Simulation summary

With PBEsol, we obtain for Cu4Ge2TeSSe4 (Cm) (-3% biaxial strain in the (010) plane, other dimensions held) a strain energy per atom of 21.23 meV/atom and a mean in-plane stress σ_∥ (positive = tensile) of -5.512 GPa. Calculations on In₄AsPSb₂ (I-4) (+1.5% [001]/[110] shear strain) with SG4 yield a strain energy per atom of 0.640 meV/atom and a shearing stress (τ) of 0.458 GPa. Calculations on TiNiSi-type PtTiGe (+4.5% [001]/[100] shear strain) with r2SCAN yield a strain energy per atom of 8.766 meV/atom and a shearing stress (τ) of 3.975 GPa. Calculations on Ti₃Sr₂BaO₉ (P4/mmm) ((100) plane strained biaxially by -0.5%) with r2SCAN yield a strain energy per atom of 0.835 meV/atom and a mean in-plane stress σ_∥ (positive = tensile) of -1.914 GPa.